Relaxed structures from a DFT study of S on Ge's site at the 30° Shockley partial in Ge (Fd-3m)

They can include metastable forms and reference structures, such as a clean host or a free molecule. Learned potentials proposed many of the starting structures, and made any amorphous part.

The defect in the dipole's cell (Ge575S, charge -2), relaxed in r2SCAN:
576
Lattice="21.4749 -19.7064 0.976 20.3655 19.7064 -0.8394 0 0 16.0607" pbc="T T T"
Ge 12.511 9.429 -0.338
Ge 28.771 10.245 -0.275
Ge 17.222 6.147 -0.157
Ge 26.488 6.966 -0.173
Ge 26.468 9.414 -0.19
Ge 14.844 10.262 -0.226
Ge 14.867 12.741 -0.223
Ge 17.28 3.688 -0.081
Ge 24.238 3.686 -0.059
Ge 24.184 6.14 -0.123
Ge 19.544 6.961 -0.125
Ge 19.524 9.42 -0.146
Ge 21.844 10.235 -0.139
Ge 21.853 12.694 -0.117
Ge 17.213 13.532 -0.137
Ge 24.169 13.513 -0.142
Ge 17.268 15.994 -0.07
Ge 24.207 15.97 -0.079
Ge 21.938 2.86 -0.037
Ge 19.611 16.814 -0.036
Ge 19.747 -0.417 0.096
Ge 15.202 0.406 0.085
Ge 22.047 0.404 0.076
Ge 19.886 -2.872 0.197
Ge 12.937 -0.431 0.169
Ge 12.97 -2.902 0.296
Ge 26.871 -2.865 0.28
Ge 29.328 -6.943 0.425
Ge 10.746 -6.304 0.462
Ge 31.661 -6.082 0.53
Ge 10.741 -3.897 0.462
Ge 31.677 -3.585 0.482
Ge 8.41 -7.03 0.585
Ge 6.144 -2.899 0.702
Ge 34.04 -2.805 0.862
Ge 6.207 -0.414 0.871
Ge 3.953 0.427 0.962
Ge 41.263 -0.419 1.07
Ge 38.963 0.419 1.103
Ge 34.254 -0.345 1.239
Ge 4.23 2.885 1.183
Ge 6.596 3.686 1.265
Ge 6.645 6.153 1.361
Ge 34.556 3.769 1.48
Ge 34.577 6.205 1.536
Ge 8.993 6.942 1.578
Ge 11.343 10.275 1.643
Ge 29.937 7.038 1.718
Ge 29.934 9.467 1.718
Ge 9.602 -0.653 1.797
Ge 11.437 2.808 1.758
Ge 32.252 3.007 1.75
Ge 13.753 3.671 1.846
Ge 13.709 6.138 1.752
Ge 27.651 6.168 1.831
Ge 16.036 6.968 1.83
Ge 16.025 9.435 1.796
Ge 25.312 10.229 1.83
Ge 25.313 12.677 1.847
Ge 27.688 3.717 1.903
Ge 20.71 6.139 1.894
Ge 23.023 6.956 1.887
Ge 23 9.411 1.867
Ge 18.355 10.244 1.855
Ge 18.372 12.706 1.873
Ge 20.699 13.522 1.897
Ge 23.075 16.808 1.95
Ge 18.458 2.865 1.953
Ge 25.401 2.872 1.958
Ge 20.769 3.682 1.962
Ge 20.751 15.981 1.963
Ge 16.29 -0.419 2.146
Ge 23.22 -0.418 2.094
Ge 30.076 -0.391 2.063
Ge 11.751 0.384 2.15
Ge 18.59 0.41 2.106
Ge 25.504 0.417 2.081
Ge 18.756 -16.821 2.17
Ge 21.079 -15.99 2.151
Ge 21.13 -13.531 2.235
Ge 21.063 -3.692 2.214
Ge 16.42 -2.876 2.232
Ge 23.372 -2.873 2.222
Ge 16.518 -12.689 2.299
Ge 23.457 -12.711 2.254
Ge 16.52 -10.24 2.329
Ge 23.475 -10.25 2.288
Ge 18.831 -9.421 2.287
Ge 25.804 -9.434 2.339
Ge 18.808 -6.967 2.28
Ge 25.794 -6.97 2.322
Ge 21.121 -6.148 2.269
Ge 14.128 -3.712 2.3
Ge 28.077 -3.679 2.324
Ge 32.24 0.638 2.331
Ge 14.171 -6.166 2.351
Ge 28.122 -6.145 2.405
Ge 9.582 -3.01 2.437
Ge 30.394 -2.819 2.411
Ge 30.491 -10.278 2.507
Ge 11.893 -9.462 2.458
Ge 11.881 -7.023 2.482
Ge 32.843 -6.945 2.57
Ge 7.257 -6.223 2.616
Ge 7.279 -3.783 2.656
Ge 35.191 -6.153 2.765
Ge 35.243 -3.688 2.84
Ge 7.575 0.374 2.796
Ge 37.609 -2.888 2.932
Ge 2.828 -0.425 2.954
Ge 0.541 0.418 2.997
Ge 37.891 -0.429 3.125
Ge 35.634 0.408 3.177
Ge 7.798 2.826 3.253
Ge 35.697 2.885 3.426
Ge 10.172 6.078 3.621
Ge 33.426 7.014 3.566
Ge 10.168 3.582 3.693
Ge 31.101 3.885 3.728
Ge 31.091 6.291 3.717
Ge 12.506 6.941 3.732
Ge 12.513 9.425 3.678
Ge 26.497 6.974 3.849
Ge 26.473 9.423 3.831
Ge 14.851 10.242 3.796
Ge 28.783 10.242 3.758
Ge 14.877 12.711 3.808
Ge 14.949 2.857 3.899
Ge 28.869 2.895 3.891
Ge 17.269 3.685 3.939
Ge 17.213 6.147 3.86
Ge 24.193 6.143 3.897
Ge 19.537 6.961 3.892
Ge 19.521 9.421 3.868
Ge 21.842 10.239 3.876
Ge 21.857 12.698 3.895
Ge 17.215 13.522 3.887
Ge 24.176 13.517 3.871
Ge 24.224 15.975 3.93
Ge 28.909 0.426 4.048
Ge 21.946 2.864 3.983
Ge 24.247 3.688 3.964
Ge 17.277 15.983 3.961
Ge 19.613 16.81 3.989
Ge 22.215 -16.819 4.148
Ge 19.788 -0.413 4.111
Ge 26.643 -0.411 4.112
Ge 15.075 0.403 4.135
Ge 22.082 0.41 4.102
Ge 17.631 -15.98 4.204
Ge 24.554 -15.991 4.175
Ge 17.592 -3.695 4.239
Ge 19.893 -2.869 4.213
Ge 12.768 -0.458 4.247
Ge 17.667 -13.524 4.284
Ge 24.615 -13.529 4.263
Ge 19.981 -12.702 4.254
Ge 26.954 -12.717 4.334
Ge 19.99 -10.244 4.29
Ge 15.364 -9.423 4.348
Ge 22.309 -9.427 4.294
Ge 15.343 -6.973 4.345
Ge 22.29 -6.968 4.284
Ge 24.612 -6.154 4.314
Ge 17.648 -6.149 4.29
Ge 24.557 -3.695 4.251
Ge 12.972 -2.904 4.319
Ge 26.871 -2.862 4.296
Ge 13.065 -10.263 4.433
Ge 26.983 -10.247 4.359
Ge 29.334 -6.948 4.436
Ge 29.322 -9.431 4.487
Ge 10.698 -6.173 4.489
Ge 31.671 -6.09 4.539
Ge 10.683 -3.711 4.495
Ge 31.691 -3.597 4.47
Ge 8.405 -7.02 4.613
Ge 6.185 -2.93 4.708
Ge 34.086 -2.855 4.85
Ge 6.4 -0.463 4.816
Ge 4.097 0.407 4.923
Ge 32.326 0.628 4.904
Ge 41.247 -0.425 5.133
Ge 34.48 -0.421 5.166
Ge 38.971 0.418 5.188
Ge 4.251 2.876 5.185
Ge 6.609 3.677 5.261
Ge 6.653 6.147 5.366
Ge 34.589 3.776 5.462
Ge 34.591 6.212 5.542
Ge 32.302 2.971 5.618
Ge 8.999 6.939 5.588
Ge 11.343 10.275 5.658
Ge 11.404 2.792 5.789
Ge 13.697 6.127 5.774
Ge 27.663 6.155 5.848
Ge 29.959 7.002 5.772
Ge 16.023 9.426 5.822
Ge 29.946 9.441 5.756
Ge 25.308 10.229 5.848
Ge 13.734 3.655 5.869
Ge 27.714 3.703 5.902
Ge 20.71 6.141 5.908
Ge 16.028 6.959 5.853
Ge 23.023 6.958 5.901
Ge 22.997 9.412 5.882
Ge 18.355 10.237 5.873
Ge 18.377 12.698 5.892
Ge 25.305 12.676 5.87
Ge 20.704 13.519 5.912
Ge 30.29 -0.36 5.957
Ge 18.461 2.867 5.965
Ge 25.421 2.866 5.976
Ge 20.769 3.685 5.975
Ge 20.763 15.978 5.979
Ge 23.088 16.809 5.96
Ge 16.322 -0.42 6.115
Ge 23.242 -0.416 6.135
Ge 18.611 0.412 6.094
Ge 25.539 0.413 6.128
Ge 18.756 -16.816 6.192
Ge 21.078 -15.984 6.173
Ge 21.065 -3.689 6.232
Ge 16.424 -2.877 6.24
Ge 23.376 -2.872 6.24
Ge 21.131 -13.525 6.254
Ge 16.529 -12.683 6.308
Ge 23.456 -12.703 6.272
Ge 16.525 -10.235 6.343
Ge 23.479 -10.241 6.304
Ge 18.835 -9.418 6.304
Ge 18.81 -6.964 6.299
Ge 25.807 -6.959 6.335
Ge 21.122 -6.146 6.287
Ge 14.134 -3.717 6.322
Ge 28.11 -3.66 6.329
Ge 11.578 0.36 6.273
Ge 11.894 -9.464 6.446
Ge 25.809 -9.426 6.356
Ge 11.884 -7.028 6.447
Ge 14.177 -6.169 6.36
Ge 28.139 -6.131 6.414
Ge 30.443 -2.798 6.404
Ge 30.492 -10.281 6.521
Ge 32.837 -6.946 6.589
Ge 7.247 -6.228 6.646
Ge 9.548 -3 6.587
Ge 7.254 -3.79 6.708
Ge 35.188 -6.167 6.784
Ge 35.244 -3.706 6.86
Ge 2.906 -0.424 6.918
Ge 7.387 0.412 6.92
Ge 37.598 -2.888 6.952
Ge 0.624 0.418 6.977
Ge 37.794 -0.419 7.175
Ge 35.518 0.461 7.225
Ge 9.527 -0.647 7.26
Ge 7.76 2.847 7.287
Ge 35.671 2.921 7.45
Ge 10.163 6.084 7.642
Ge 33.432 7.012 7.576
Ge 10.148 3.59 7.716
Ge 31.197 3.652 7.74
Ge 31.156 6.124 7.724
Ge 12.511 9.429 7.695
Ge 12.5 6.944 7.75
Ge 26.471 9.411 7.842
Ge 14.848 10.249 7.819
Ge 28.777 10.233 7.772
Ge 14.872 12.723 7.835
Ge 14.963 2.855 7.911
Ge 28.894 2.882 7.898
Ge 17.219 6.149 7.877
Ge 24.188 6.139 7.91
Ge 19.541 6.963 7.907
Ge 26.494 6.963 7.857
Ge 19.522 9.421 7.887
Ge 21.841 10.238 7.893
Ge 21.85 12.696 7.916
Ge 17.217 13.523 7.9
Ge 24.166 13.516 7.891
Ge 29.15 0.442 8.026
Ge 21.943 2.861 7.994
Ge 17.276 3.69 7.952
Ge 24.245 3.685 7.97
Ge 17.281 15.983 7.974
Ge 24.205 15.972 7.954
Ge 19.622 16.811 8.002
Ge 19.755 -0.415 8.133
Ge 26.82 -0.407 8.101
Ge 15.195 0.406 8.118
Ge 22.058 0.406 8.118
Ge 22.234 -16.817 8.156
Ge 17.623 -15.978 8.225
Ge 24.569 -15.991 8.18
Ge 19.888 -2.87 8.229
Ge 12.932 -0.432 8.2
Ge 17.664 -13.522 8.301
Ge 24.622 -13.529 8.272
Ge 19.98 -12.701 8.273
Ge 26.962 -12.722 8.345
Ge 19.993 -10.243 8.306
Ge 22.313 -9.423 8.31
Ge 22.299 -6.964 8.298
Ge 17.638 -6.149 8.307
Ge 24.622 -6.146 8.327
Ge 17.585 -3.693 8.256
Ge 24.573 -3.686 8.261
Ge 12.968 -2.903 8.328
Ge 26.898 -2.863 8.302
Ge 13.049 -10.249 8.447
Ge 26.986 -10.25 8.373
Ge 15.36 -9.431 8.365
Ge 15.333 -6.981 8.364
Ge 29.323 -9.429 8.501
Ge 29.333 -6.945 8.451
Ge 10.745 -6.305 8.495
Ge 10.739 -3.898 8.494
Ge 31.689 -3.582 8.489
Ge 8.413 -7.038 8.626
Ge 31.666 -6.078 8.557
Ge 6.141 -2.895 8.734
Ge 34.079 -2.839 8.849
Ge 6.202 -0.411 8.903
Ge 3.946 0.428 8.994
Ge 41.316 -0.425 9.111
Ge 34.341 -0.395 9.176
Ge 39.036 0.415 9.154
Ge 4.228 2.886 9.214
Ge 6.595 3.687 9.296
Ge 6.645 6.155 9.392
Ge 34.567 3.772 9.507
Ge 34.584 6.206 9.559
Ge 8.993 6.944 9.61
Ge 29.977 6.958 9.74
Ge 29.953 9.411 9.748
Ge 11.342 10.282 9.675
Ge 9.598 -0.652 9.828
Ge 11.434 2.809 9.789
Ge 32.325 2.851 9.779
Ge 13.707 6.139 9.784
Ge 16.024 9.432 9.84
Ge 13.751 3.672 9.878
Ge 27.71 3.7 9.898
Ge 20.71 6.139 9.924
Ge 27.668 6.15 9.85
Ge 16.034 6.966 9.867
Ge 23.023 6.957 9.915
Ge 23 9.411 9.896
Ge 18.354 10.243 9.89
Ge 25.311 10.227 9.858
Ge 18.372 12.704 9.913
Ge 25.312 12.677 9.877
Ge 20.699 13.521 9.932
Ge 18.458 2.864 9.982
Ge 25.422 2.862 9.975
Ge 20.77 3.682 9.989
Ge 20.753 15.979 10.003
Ge 23.076 16.809 9.986
Ge 23.277 -0.417 10.113
Ge 30.273 -0.363 10.126
Ge 18.585 0.409 10.134
Ge 25.588 0.408 10.083
Ge 18.767 -16.82 10.201
Ge 21.086 -15.988 10.182
Ge 21.071 -3.689 10.243
Ge 23.384 -2.871 10.249
Ge 16.286 -0.421 10.176
Ge 11.746 0.384 10.181
Ge 21.135 -13.528 10.267
Ge 16.525 -12.69 10.329
Ge 23.46 -12.708 10.286
Ge 23.478 -10.247 10.319
Ge 18.834 -9.42 10.318
Ge 18.812 -6.965 10.31
Ge 25.8 -6.966 10.35
Ge 21.126 -6.145 10.299
Ge 14.127 -3.716 10.331
Ge 28.098 -3.676 10.344
Ge 16.418 -2.878 10.263
Ge 16.524 -10.241 10.359
Ge 25.807 -9.431 10.37
Ge 14.17 -6.171 10.383
Ge 28.128 -6.142 10.432
Ge 30.416 -2.813 10.431
Ge 30.49 -10.274 10.539
Ge 11.894 -9.47 10.49
Ge 11.879 -7.029 10.514
Ge 9.581 -3.009 10.468
Ge 32.527 0.51 10.544
Ge 32.836 -6.934 10.605
Ge 7.254 -6.22 10.646
Ge 7.277 -3.781 10.687
Ge 35.181 -6.131 10.809
Ge 7.571 0.377 10.828
Ge 35.22 -3.655 10.879
Ge 37.608 -2.889 10.966
Ge 2.835 -0.426 10.996
Ge 0.552 0.416 11.048
Ge 35.703 0.411 11.114
Ge 37.948 -0.44 11.167
Ge 7.797 2.828 11.285
Ge 35.716 2.873 11.431
Ge 33.424 6.992 11.594
Ge 10.166 3.584 11.724
Ge 31.115 3.749 11.726
Ge 10.172 6.081 11.653
Ge 12.511 9.43 11.71
Ge 31.116 6.192 11.762
Ge 12.505 6.944 11.763
Ge 28.787 10.23 11.769
Ge 14.845 10.257 11.834
Ge 14.865 12.733 11.849
Ge 14.948 2.856 11.929
Ge 28.845 2.9 11.919
Ge 17.214 6.143 11.892
Ge 24.196 6.139 11.919
Ge 19.537 6.959 11.922
Ge 26.502 6.965 11.865
Ge 19.522 9.419 11.9
Ge 26.476 9.416 11.854
Ge 21.842 10.237 11.906
Ge 21.858 12.696 11.927
Ge 17.21 13.526 11.923
Ge 24.177 13.515 11.901
Ge 28.981 0.452 12.036
Ge 21.95 2.861 12.004
Ge 17.27 3.682 11.968
Ge 24.253 3.683 11.978
Ge 17.265 15.985 11.999
Ge 24.226 15.974 11.963
Ge 19.604 16.809 12.024
Ge 19.794 -0.416 12.127
Ge 26.704 -0.415 12.143
Ge 22.093 0.406 12.106
Ge 22.216 -16.819 12.182
Ge 17.642 -15.979 12.239
Ge 24.554 -15.99 12.208
Ge 19.894 -2.872 12.239
Ge 15.072 0.402 12.164
Ge 17.668 -13.525 12.317
Ge 24.615 -13.529 12.295
Ge 19.982 -12.702 12.287
Ge 19.991 -10.244 12.321
Ge 22.311 -9.425 12.325
Ge 22.294 -6.967 12.315
Ge 17.646 -6.155 12.32
Ge 24.617 -6.151 12.344
Ge 17.591 -3.7 12.268
Ge 24.564 -3.692 12.279
Ge 12.971 -2.905 12.349
Ge 26.885 -2.865 12.317
Ge 12.766 -0.459 12.276
Ge 26.953 -12.717 12.366
Ge 26.98 -10.248 12.391
Ge 15.36 -9.435 12.379
Ge 15.341 -6.982 12.376
Ge 13.06 -10.28 12.465
Ge 29.316 -9.432 12.52
Ge 29.322 -6.951 12.468
Ge 10.698 -6.176 12.518
Ge 10.683 -3.712 12.525
Ge 31.646 -3.607 12.499
Ge 8.407 -7.028 12.633
Ge 31.651 -6.094 12.578
Ge 6.185 -2.926 12.738
Ge 33.975 -2.767 12.839
Ge 6.401 -0.461 12.85
Ge 34.108 -0.246 12.895
Ge 4.099 0.407 12.962
Ge 41.239 -0.426 13.181
Ge 38.959 0.419 13.243
Ge 4.251 2.877 13.218
Ge 6.609 3.678 13.293
Ge 6.654 6.148 13.397
Ge 34.572 3.694 13.503
Ge 34.555 6.158 13.572
Ge 8.999 6.942 13.62
Ge 11.341 10.28 13.69
Ge 11.404 2.793 13.819
Ge 32.215 2.989 13.774
Ge 13.698 6.127 13.803
Ge 29.951 7.002 13.774
Ge 16.023 9.427 13.849
Ge 29.941 9.441 13.767
Ge 13.735 3.655 13.898
Ge 27.692 3.708 13.933
Ge 20.713 6.138 13.935
Ge 27.654 6.159 13.874
Ge 16.028 6.959 13.882
Ge 23.025 6.955 13.925
Ge 23 9.409 13.909
Ge 18.355 10.238 13.903
Ge 25.31 10.224 13.872
Ge 18.377 12.699 13.923
Ge 25.307 12.673 13.897
Ge 20.705 13.519 13.943
Ge 18.464 2.864 13.992
Ge 25.404 2.866 14.001
Ge 20.773 3.682 14
Ge 20.762 15.978 14.009
Ge 23.088 16.809 13.991
Ge 16.324 -0.422 14.139
Ge 23.225 -0.422 14.144
Ge 30.098 -0.319 14.112
Ge 18.615 0.409 14.114
Ge 25.517 0.41 14.126
Ge 18.755 -16.816 14.23
Ge 21.077 -15.984 14.207
Ge 21.131 -13.525 14.286
Ge 16.503 -12.716 14.342
Ge 23.457 -12.701 14.304
Ge 23.48 -10.239 14.335
Ge 18.823 -9.433 14.335
Ge 18.802 -6.975 14.329
Ge 21.116 -6.153 14.316
Ge 21.06 -3.696 14.26
Ge 16.424 -2.878 14.268
Ge 23.371 -2.876 14.266
Ge 11.581 0.36 14.304
S 32.166 0.708 14.314
Ge 16.509 -10.259 14.375
Ge 25.811 -9.421 14.388
Ge 25.808 -6.952 14.368
Ge 14.176 -6.172 14.389
Ge 14.134 -3.718 14.351
Ge 28.105 -3.637 14.367
Ge 11.892 -9.469 14.474
Ge 11.884 -7.031 14.475
Ge 28.141 -6.117 14.45
Ge 30.45 -2.776 14.46
Ge 30.491 -10.278 14.552
Ge 32.83 -6.939 14.619
Ge 9.549 -2.999 14.616
Ge 7.248 -6.228 14.665
Ge 7.256 -3.79 14.734
Ge 35.161 -6.098 14.803
Ge 35.187 -3.604 14.872
Ge 37.569 -2.865 14.974
Ge 2.902 -0.425 14.955
Ge 0.617 0.417 15.018
Ge 7.393 0.412 14.952
Ge 37.667 -0.392 15.175
Ge 35.317 0.445 15.163
Ge 9.532 -0.647 15.291
Ge 7.762 2.847 15.318
Ge 35.656 2.88 15.504
Ge 33.421 7.006 15.611
Ge 10.149 3.591 15.747
Ge 10.164 6.084 15.671
Ge 31.102 3.777 15.819
Ge 31.109 6.218 15.771
Ge 12.501 6.944 15.779
Ge 14.966 2.855 15.94
Ge 28.834 2.907 15.953
Ge 28.936 0.457 16.112
Ge 22.232 -16.818 16.189
Ge 24.568 -15.991 16.212
Ge 26.669 -0.415 16.154
Ge 17.605 -15.989 16.258
Ge 17.652 -13.533 16.334
Ge 24.622 -13.529 16.303
Ge 19.97 -12.707 16.302
Ge 19.987 -10.25 16.336
Ge 22.307 -9.429 16.34
Ge 22.291 -6.97 16.329
Ge 17.636 -6.151 16.337
Ge 17.584 -3.695 16.285
Ge 24.555 -3.695 16.293
Ge 26.962 -12.723 16.375
Ge 26.985 -10.25 16.404
Ge 15.356 -9.433 16.395
Ge 15.331 -6.981 16.393
Ge 24.612 -6.153 16.359
Ge 13.048 -10.252 16.476
Ge 29.321 -9.429 16.532
